With HSE06 hybrid DFT, we obtain for a neutral Zn-site vacancy (site 3 of 3) in MgZn5O6 (P2, #3) (24-atom cell) a theoretical largest spacing between adjacent energy levels near the Fermi level of 1.515 eV, a theoretical energy gap between occupied and unoccupied states of 0.767 eV, a total magnetic moment per cell of 1.999 μB and a maximum local spin moment of 0.423 μB. With rev-vdW-DF2, we obtain for V4CuAgGa2 (Pm, #6) an electronic DOS in a window of about ±0.4 eV centered on the Fermi energy of 0.744 states/eV per atom. Calculations on the (110) BaPo surface (Fm-3m, #225) (7.5 Å film) with DFT (PBEsol) yield a conduction band minimum below the vacuum level of 2.8 eV. With SevenNet-l3i5 (machine-learned potential), we obtain for a neutral Zr-on-Ta antisite defect in ZrTiTa2Si8 (Amm2, #38) (36-atom cell, from the pure elements) a defect formation enthalpy ΔHf of -0.7 eV. Calculations on Cd3Zn2S3Te2 (Cm, #8) with HISS yield a theoretical smallest valence-to-conduction band gap at the same k-point of 1.847 eV. With optPBE-vdW, we obtain for BaTiO3 (C2/m, #12) (remark: doubtful: it includes the strain energy of another functional's geometry) a ΔEf of -3.3 eV per atom. Measurements on BaTiO3 (P4mm) find a formation enthalpy of -1659.8 kJ/mol (298 K). Calculations on an atomically thin sheet of MgB2F8 (C2/m, #12) (2 layers) with HSE12s yield an E_vac − E_VBM of 12.9 eV. Calculations on Y6Ga2Al (P-62m) with MACE-MPA-0 (machine-learned potential) (remark: without LO-TO splitting) yield a highest phonon wavenumber at q = 0 (without LO–TO splitting) of 205 1/cm. With HSE06 hybrid DFT, we obtain for the (11-20) Hf2CSb surface (R-3m, #166) (5.1 Å film) an electronic DOS in a window of about ±0.2 eV centered on the Fermi energy of 0.435 states/eV per atom. With HISS+SOC, we obtain for the (100) surface of PtPb2 (I4/mcm) (7.0 Å film) a work function φ of 3.7 eV. With HSE06 hybrid DFT, we obtain for the (110) NbWMo3 surface (I4mm, #107) (8.9 Å film) (remark: doubtful: it includes the strain energy of another functional's geometry) a specific surface energy of 3.2 J m-2. With MACE-MPA-0 (machine-learned potential), we obtain for WTiO4 (P2_12_12, #18) a volume of 11 A^3/atom. Calculations on a neutral native Y interstitial in Y8SbAs3Te4 (R-3m, #166) (32-atom cell) with r2SCAN meta-GGA yield a displacement d_max of the most displaced host atom of 0.513 Å. Calculations on a neutral O vacancy (site 2 of 14) in alpha-Y2Si2O7 (P-1) (44-atom cell, from the pure elements) with mBEEF yield a defect formation enthalpy ΔHf of 6.0 eV. With HSE12s+SOC, we obtain for Ba3Cu2O5 (Immm, #71) a theoretical bandgap of 0.0 eV. With mBEEF, we obtain for Bi substituting for Te (site 3 of 5) in Ge7S2Te5 (Cm) (1 in 15) a theoretical largest spacing between adjacent energy levels near the Fermi level of 0.444 eV and a theoretical energy gap between occupied and unoccupied states of 0.000 eV. Calculations on CrGaS3 (Cmc2_1, #36) with vdW-DF2 yield a volume of 21 A^3/atom. Calculations on the (010) InCu3O2 surface (Cmce, #64) (11.0 Å film) with HISS yield a theoretical bandgap of 1.1 eV. Calculations on the (010) Hg2Zn2STe3 surface (Cm, #8) (6.5 Å film) with r2SCAN meta-GGA yield a specific surface energy of 0.2 J m-2. Calculations on the (110) clinopyroxene NaFeGe2O6 surface (13.1 Å film) with HSE06 hybrid DFT (remark: not the ground state) yield a magnetic moment of 0.5 μ_B/atom. With HISS, we obtain for Sc2AuAg3 (P4mm) an electronic DOS in a window of about ±0.4 eV centered on the Fermi energy of 0.294 states/eV per atom. Calculations on the (0001) surface of Ni3Cu2Al (P-3m1) (6.2 Å film) with BEEF-vdW (remark: doubtful) yield an electronic DOS in a window of about ±0.2 eV centered on the Fermi energy of 1.103 states/eV per atom. Calculations on Ag substituting for Pd in Sc5Pd4Si6 (Immm, #71) (25% Ag) with rev-vdW-DF2 (remark: doubtful: the average over energy may be far from the value at the Fermi level itself, and can even change the other way) yield an electronic DOS in a window of about ±0.4 eV centered on the Fermi energy of 0.364 states/eV per atom. With HSE06+D3(BJ), we obtain for Bi2Sb4Se3Te6 (P1, #1) a theoretical largest spacing between adjacent energy levels near the Fermi level of 0.465 eV and a theoretical energy gap between occupied and unoccupied states of 0.465 eV. Calculations on a neutral La-site vacancy in La2PbI2 (R-3m, #166) (35-atom cell) with rVV10 yield a total magnetic moment per cell of 1 μB and a maximum local spin moment of 0.096 μB. Calculations on P substituting for B in W3B2 (P4/mbm) (1 in 12) with r2SCAN+SOC yield an electronic DOS in a window of about ±0.4 eV centered on the Fermi energy of 0.445 states/eV per atom. Calculations on As substituting for Se in Mg2CuGaSe4 (I-42m, #121) (1 in 20) with PBEsol+D3(BJ) (remark: doubtful: the moment doesn't fit the electron count, so bands are partly filled on this k-mesh) yield a total magnetic moment per cell of 0.893 μB and a maximum local spin moment of 0.261 μB. Calculations on Lu substituting for In in chalcopyrite CuInS2 (I-42d, #122) (1 in 8) with DFT (PBEsol) yield an energy of substitution of -2.6 eV. Calculations on the (100) MgNiIn surface (Pnma, #62) (8.5 Å film) with DFT-LDA yield a work function φ of 4.1 eV. Calculations on the (10-10) UIrSn surface (P-62m, #189) (6.3 Å film) with PET-OMat-S (machine-learned potential) yield a specific surface energy of 1.3 J m-2. Calculations on Sn substituting for As (site 2 of 2) in Ga2AsSb (P1, #1) (1 in 8) with r2SCAN+D3(BJ)-ATM yield an energy of substitution of 1.4 eV. Calculations on C substituting for N (next to 4 Ga) in Ga4AlN5 (Imm2) (1 in 25) with r2SCAN meta-GGA yield an energy of substitution of 3.8 eV.